First-principles data

Task: estimate the rVV10 result for neutral Pt_S (next to 3 Nb) in monoclinic PtNb2S4Se2 (C2/m) (27-atom supercell).
Answer: DOS within ~0.4 eV of E_F 0.207 states/eV per atom

Q: What does OFR2 give for rhombohedral Y4Zn3Ga (R-3m)?
A: The DOS within ~0.4 eV of E_F is 0.764 states/eV per atom.

Q: What does r2SCAN meta-GGA give for neutral Vac_In in cubic Au3In4 (I-43d) (28-atom supercell) (remark: doubtful)?
A: The DOS within ~0.4 eV of E_F is 0.309 states/eV per atom.

Q: What does DFT (PBEsol) give for As substituting for V in V (Im-3m) (1 in 32)?
A: The DOS within ~0.4 eV of E_F is 1.487 states/eV per atom.